* strontium disilicide [P4_332, #212]: r2SCAN ε′(633 nm) 18, imaginary part of the relative permittivity at 633 nm 23
* Hf2ZrPt9 [P4/mmm]: r2SCAN ε′(633 nm) 11, imaginary part of the relative permittivity at 633 nm 41
* Cu3Pd4Sb2 [C2/m, #12]: r2SCAN ε′(633 nm) -4.1, imaginary part of the relative permittivity at 633 nm 12
* Ca3Tl5 [Cmcm, #63]: r2SCAN ε′(633 nm) -16, imaginary part of the relative permittivity at 633 nm 15